Computed values

formula, system, theory, q_Bader(ads) [e], work function shift upon adsorption [eV], highest-frequency harmonic mode of the adsorbate [1/cm]
COOH adsorbed on CH2CHCHCH2-precovered Ru(0001) with 2.0 CH2CHCHCH2 per nm², 1.02 nm² surface supercell, rev-vdW-DF2, -0.50, 0.23, 3509